Simulation summary

With rev-vdW-DF2, we obtain for the reaction Ni(CH2CHCH2)(Cp)* → Ni(CH2CHCH)(Cp)* + H* on Al/Ni-terminated NiAl(110) (remark: this method puts whole depositions too far uphill) a ΔrE for separately adsorbed species of -0.91 eV.
With rev-vdW-DF2//r2SCAN+rVV10, we obtain for the reaction Si(nBu)(OH)3 → Si(nBu)(OH)2* + OH* (Si(nBu)(OH)3 = butyltrihydroxysilane) on bare TiN(100) (1.16 nm² cell) (remark: not checked against measurements) an energy of the adsorbed products relative to the separated reactants of -1.29 eV.
With r2SCAN+rVV10//rev-vdW-DF2, we obtain for SiF3I* dissociation into SiF2I* and F* on the Si-terminated C49-TiSi2(021) surface (a < c < b) (remark: not checked against measurements; a pose with a barely broken bond is lower) a ΔrE for separately adsorbed species of -0.63 eV.
Calculations on the reaction O-H* + Mo(PhEt)2 → O-Mo(PhEt)(PhEt·H)* (Mo(PhEt)2 = bis(ethylbenzene)molybdenum) at a full inhibitor layer of acetylacetone (enol) (bound by Hacac + OH* → C5H7O2* + H2O; 3.6 per nm²), less one molecule per cell, on a-Al2O3 (7.2 OH/nm²) (1.11 nm² cell) with HSE06-D3(BJ)//r2SCAN+rVV10 (remark: not checked against measurements; one patch of a glass that a learned potential made; the slab has a lower form) yield an energy of the adsorbed products relative to the separated reactants of 1.48 eV.